First-principles data

Calculations on BaZn<sub>2</sub>O<sub>3</sub> in Cmc2<sub>1</sub>, #36 with the study of doping limits (r2SCAN, against HSE06's band edges) yield a p-type pinning energy relative to the VBM of 0.43 eV and a depth of the n-type pinning level below the bottom of the conduction band of 0.25 eV.
With r2SCAN meta-GGA, we obtain for the (112) face of AcAl<sub>12</sub> in I4/mmm, #139 a specific surface energy of 0.95 J/m².
With HSE06 hybrid DFT, we obtain for MnAl<sub>15</sub>W<sub>8</sub>O<sub>48</sub> in C2, #5 (remark: the magnetic order is undecided) a net spin moment of 0.06 Bohr magnetons per atom.
Calculations on the (110) face of La<sub>8</sub>Ir<sub>24</sub>Ga<sub>15</sub>Al in Cmm2, #35 with r2SCAN meta-GGA yield a specific surface energy of 1.61 J/m².
Calculations on the (10-12) face of LaScPd<sub>2</sub>Ge<sub>2</sub> in P-3m1, #164 with r2SCAN meta-GGA yield a specific surface energy of 1.19 J/m².
With r2SCAN meta-GGA, we obtain for Mg<sub>7</sub>In<sub>4</sub> in C2/m, #12 a heat of formation of -0.12 eV atom⁻¹.
Calculations on In<sub>2</sub>AsP in P-4m2, #115 with r2SCAN+rVV10 yield a heat of formation of -0.35 eV atom⁻¹.
Calculations on LiH<sub>5</sub>C<sub>3</sub>O<sub>4</sub> in P2<sub>1</sub>/c, #14 with rev-vdW-DF2 yield a calculated energy gap of 4.66 eV.